Task: estimate the HISS result for Te_O in monoclinic hafnia in P21/c (O site type: 4 × Hf at mean 2.20 Å, spin polarization 0 μB at q = +4 and 1 μB at q = +3) (remark: it has rearranged away from the named sites; one charge is never the lowest (negative U); an unsure charge correction; the host also self-traps holes; such values missed their lab check).
Answer: vertical emission energy for radiative hole capture at charge state +3 1.79 eV and vertical photoionisation energy for hole release from charge state +4 5.07 eV